Computed values

Task: estimate the RPBE//rev-vdW-DF2 result for the (101) ZrAl3 surface in I4/mmm (outer planes as cut: Al/Zr/Al/Zr at depths of 0.0/0.5/1.0/1.4 Å, axes: 4.0 × 4.0 × 17.3 Å) (remark: not checked against measurements).
Answer: work function 4.03 eV
In the lab, ZrAl3 (phase not stated) shows a work function of 3.31 eV (1400 K, approximate).

Q: What does r2SCAN give for the Σ43 (761)[-111] symmetric tilt grain boundary in bcc Mo?
A: The radius of the largest interstitial hole, to the nearest nucleus is 2.02 Å.

Q: What does r2SCAN on r2SCAN+rVV10 geometries give for one Ar atom in densified a-SiO2 (most stable site in a single supercell, center 2.76 Å from the nearest unperturbed host atom, shortest guest–host distance d(Ar–O) = 2.88 Å) (remark: not checked against measurements; the glass is a bond-switching model)?
A: The solution energy (from the free gas, negative if bound) is 0.29 eV.

Task: estimate the LAK on r2SCAN geometries result for a Ga atom (neighbours O at 1.84, 1.84, 1.84 and 1.90 Å; nearest metal Zn at 2.99 Å; 3.62 Å from the defect) at an O vacancy holding one H (charge 0; as H on metal; the missing O was bonded to 3 Ga; nearest metals Ga at 1.7 Å, Ga at 1.9 Å, Ga at 2.1 Å, Zn at 2.6 Å and Zn at 3.4 Å) in non-crystalline Ga-Zn oxide of metal composition Ga:Zn = 1:2 (remark: a learned potential made the glass; it may ionize in a larger cell; this form is never the stable one in HSE06).
Answer: net s spin on the atom (in its PAW sphere) 0.004 electrons, net p spin on the atom (in its PAW sphere) 0.003 electrons and net d spin on the atom (in its PAW sphere) 0.001 electrons

Task: estimate the B2GP-PLYP-D3(BJ)//ωB97X-D3(BJ) result for the gas-phase dissociative ionization e⁻ + SiF2(NEtMe) → SiF(NEtMe)⁺ + F + 2 e⁻ (remark: not checked against measurements).
Answer: thermochemical threshold energy at 0 K 13.16 eV

Q: What does ωB97M-V/C-PCM//B3LYP-D4 give for Ge-Ge bond oxidation by aqueous peracetic acid (Ge cluster model Ge(GeH3)3-GeH3) (concerted oxidation with 3 additional explicit waters, etchant concentration 1 mol L⁻¹) (remark: this method missed its lab check; the change with temperature is unreliable; B3LYP-D4 and ωB97M-V disagree, so the saddle may be misplaced; probably too high, as this functional overestimates saddles with a long O-O bond; ωB97M-V's barriers for Ge and SiGe are far above those from measured etch rates)?
A: The log10 of the Eyring rate per bond in s⁻¹ (80 °C, 1 mol/L of etchant) is -14.1.

Q: What does r2SCAN-D4//ωB97X-D3(BJ) give for the gas-phase dissociative ionization e⁻ + GeCl2(OtBu) → GeCl(OtBu) + Cl⁺ + 2 e⁻ (remark: not checked against measurements)?
A: The thermochemical threshold energy at 0 K is 15.14 eV.

Task: estimate the optB88-vdW//rev-vdW-DF2 result for dissociation of adsorbed SiI4 into SiI3* and I* on Si-terminated TaSi2(10-12) (remark: not checked against measurements; the surface itself rearranges).
Answer: reaction energy (each species adsorbed separately) -1.64 eV

Q: What does harmonic transition-state theory on r2SCAN+rVV10//rev-vdW-DF2 give for acetylacetonate ligand transfer to the Al/Sc-terminated Al3Sc(111) surface (Al(C2H5)2(acac)* → Al(C2H5)2* + acac*) (acac: acetylacetonate) (remark: the same calculation in rev-vdW-DF2 missed its lab check on barriers; DFT didn't follow the whole path)?
A: The log10 of the forward rate constant in s⁻¹ (200 °C) is 7.9, the log10 of the forward rate constant in s⁻¹ (300 °C) is 8.8, the log10 of the forward rate constant in s⁻¹ (400 °C) is 9.5, the log10 of the backward rate constant in s⁻¹ (300 °C, per site at unit coverages) is 6.4 and the log10 of the reaction probability per collision from the gas (300 °C) is 0.0.

Task: estimate the ωB97M-V//ωB97X-D3(BJ) result for gaseous TeF5 (name: tellurium pentafluoride) (remark: not checked against measurements).
Answer: vertical ionization energy 11.98 eV, adiabatic ionization energy 10.75 eV, vertical electron affinity 4.22 eV and anion vertical detachment energy 5.94 eV

Task: estimate the r2SCAN result for an O atom (bonded to 2 Ga and 1 Zn; 2.78 Å from the defect) at interstitial H (charge -1; as H on metal; nearest metals Ga at 1.6 Å, Ga at 2.1 Å, Ga at 3.0 Å, Ga at 3.1 Å and Zn at 3.3 Å) in non-crystalline Ga-Zn oxide of metal composition Ga:Zn = 5:1 (remark: such values missed their lab check; a learned potential made the glass; usually not the lowest form at this charge; includes a lasting rearrangement of the glass).
Answer: quadrupole coupling C_Q of ¹⁷O 5.19 MHz and field-gradient asymmetry η 0.30

Task: estimate the HSE06 ΔSCF on r2SCAN+rVV10 geometries result for a surface Si atom (bonded to O and 2 Si, and to F of the adsorbate; 1.5 Å below the adsorbate-free surface's top heavy atom) beside reacted SF6 (split into F4S (with no bond to the surface) and 2 × F (on Si)) on OH- and H-passivated Si(100)-2×1 (one of each per dimer, OH lining one side of the row and H the other) (θ = 0.85 nm⁻²) (remark: its lab check passed, but had no case like this; other products may be lower).
Answer: core-level Si 2p3/2 binding energy (from the vacuum level of the adsorbate-free surface, calibrated to one measured line) 105.61 eV and core-level Si 2p3/2 binding-energy shift (relative to the substrate's own line) 1.92 eV

Q: What does HSE06 on r2SCAN geometries give for an O atom (neighbours In at 2.07 Å (which has 4 O), In at 2.13 Å (5 O), In at 2.16 Å (5 O); 2.73 Å from the defect) at an O vacancy holding two H (charge 0; as two H on metals; the missing O was bonded to 4 In; nearest metals In at 2.0 Å, In at 2.1 Å, In at 2.9 Å, In at 3.2 Å and In at 3.6 Å) in non-crystalline In2O3 (remark: such values missed their lab check; a learned potential made the glass; the structure isn't a minimum in HSE06)?
A: The quadrupole coupling C_Q of ¹⁷O is 5.79 MHz and the field-gradient asymmetry η is 0.39.

Q: What does rev-vdW-DF2//r2SCAN+rVV10 give for bis(acetylacetonato)dioxomolybdenum adsorbed on W native oxide, modeled as a-WO3 with 4.1 OH/nm² (A = 1.46 nm² per cell) (remark: not checked against measurements; one patch of a glass that a learned potential made)?
A: The molecular adsorption energy (negative if bound) is -1.32 eV.

Task: estimate the r2SCAN+rVV10 with PBEsol's Born charges and ε∞ result for a (110) superlattice of perovskite SrTiO3 and CaZrO3 (1 and 1 cation planes in turn, stress-free, space group Ccc2, pseudocubic axes a ≤ b, single domain at 0 K and fixed strain) (remark: this method missed its lab check; the cell is polar, so this may be a frozen ferroelectric's response; omits the quantum motion that keeps real SrTiO3 non-polar).
Answer: lowest principal static permittivity 23.4, middle principal static permittivity 43.0 and highest principal static permittivity 48.5

Task: estimate the harmonic transition-state theory on optB88-vdW//rev-vdW-DF2 result for *SiH2I → *SiHI + *H on the Ni/Si-terminated NiSi(111) facet (remark: the same calculation in rev-vdW-DF2 missed its lab check on barriers).
Answer: log10 of the forward rate constant in s⁻¹ (200 °C) 6.8, log10 of the forward rate constant in s⁻¹ (300 °C) 7.9, log10 of the forward rate constant in s⁻¹ (400 °C) 8.6 and log10 of the backward rate constant in s⁻¹ (300 °C, per site at unit coverages) 3.8

Task: estimate the LDA result for CdHfO3 perovskite (R3c symmetry, cell clamped at its zero-stress size and shape, pseudocubic a ≤ b ≤ c, single domain, T = 0 K) (remark: not checked against measurements).
Answer: permittivity between fields of ±1 MV/cm (along c) 23.7, polarization induced by 1 MV/cm (along c, in the stiffer sense) 1.98 μC/cm², energy density stored at 1 MV/cm (along c, in the stiffer sense) 0.98 J/cm³, polarization induced by 1 MV/cm (along c, in the softer sense) 2.04 μC/cm² and energy density stored at 1 MV/cm (along c, in the softer sense) 1.01 J/cm³

Q: What does ωB97X-D3(BJ) give for gaseous c-C3F6O⁻ (doublet, rearranged, anion of: hexafluoropropylene oxide)?
A: The highest Hirshfeld spin population on one F atom is 0.12, the lowest Hirshfeld spin population on one C atom is 0.04, the highest Hirshfeld spin population on one C atom is 0.65 and the Hirshfeld spin population on the O atom is 0.03.

Q: What does transition-state theory on optB88-vdW//r2SCAN+rVV10 give for the reaction OH* + BuCCH → C6H9* + H2O (BuCCH = 1-hexyne) on amorphous HfO2 with 6.7 OH per 100 Å² of surface (surface cell area 1.19 nm², p = 10 Pa) (remark: not checked against measurements; one patch of a glass that a learned potential made)?
A: The Arrhenius activation energy of desorption of the gaseous product (250 °C) is 0.77 eV and the log10 of the rate constant of desorption of the gaseous product in s⁻¹ (250 °C) is 9.2.

Q: What does PBEsol ΔSCF on r2SCAN+rVV10 geometries give for a surface O atom (bonded to Ga and In, and to Ga of the adsorbate; 0.4 Å below the adsorbate-free surface's top heavy atom) beside the adsorbed product of the step O-GaEt2* + H2O → O-GaEt(OH)* + C2H6 (earlier: GaEt3 binds at O-H and loses Et as C2H6) on a-InGaZnO4 functionalized with OH at 6.9 groups/nm² (θ = 0.86 nm⁻²) (remark: its lab check passed, but had no case like this; one small patch, and a learned potential made the glass; the surface is metastable, as it has a lower form; the product may have lower forms)?
A: The core-level O 1s binding energy (from the vacuum level of the adsorbate-free surface, calibrated to one measured line) is 535.09 eV and the core-level O 1s binding-energy shift (relative to the substrate's own line) is 0.44 eV.

Q: What does r2SCAN+rVV10//rev-vdW-DF2 give for IrSi(011) (Si termination, axes b < a < c) with a CHC adlayer (in-plane cell area 1.57 nm²) (remark: not checked against measurements; the surface itself rearranges)?
A: The mean formation energy per adsorbate (5.1 per nm², against CH4(g) and H2(g)) is 3.80 eV, the mean formation energy per adsorbate (7.6 per nm², against CH4(g) and H2(g)) is 3.92 eV and the mean formation energy per adsorbate (12.1 per nm², against CH4(g) and H2(g)) is 4.33 eV.

Task: estimate the HSE06 on r2SCAN+rVV10 geometries result for a free-standing (001) film of 6 cation layers cut from monoclinic (P21/c) Hf0.5Zr0.5O2 (Hf and Zr in alternate planes, with 2 HCl taken up on each face per 27 Å² cell) (remark: not checked against measurements; sensitive to the arrangement of H; the k-mesh can miss a band edge).
Answer: ionisation energy (face with the higher vacuum level) 8.76 eV, ionisation energy (face with the lower vacuum level) 8.59 eV, electron affinity (face with the higher vacuum level) 4.31 eV, electron affinity (face with the lower vacuum level) 4.14 eV and calculated band gap (counting any surface states) 4.45 eV

Task: estimate the r2SCAN+rVV10 result for a shorted capacitor of tetragonal (P4mm) BaTiO3 (001) between Pt(001) electrodes (17 cation planes thick, ending in TiO2, at -3% biaxial strain, fcc Pt strained to fit the film, abrupt single-domain model, planes counted from the interface that the polarization points away from) (remark: not checked against measurements).
Answer: out-of-plane polar cation-anion offset in cation plane 7 0.22 Å, out-of-plane polar cation-anion offset in cation plane 8 0.22 Å, out-of-plane polar cation-anion offset in cation plane 9 0.22 Å, out-of-plane polar cation-anion offset in cation plane 10 0.22 Å, out-of-plane polar cation-anion offset in cation plane 11 0.22 Å and out-of-plane polar cation-anion offset in cation plane 12 0.22 Å

Task: estimate the r2SCAN + defect scattering theory result for an In-for-Ru substitution (In_Ru) in RuAl in Pm-3m (remark: not checked against measurements).
Answer: residual resistivity in the dilute limit 6.00 μΩ cm per at.%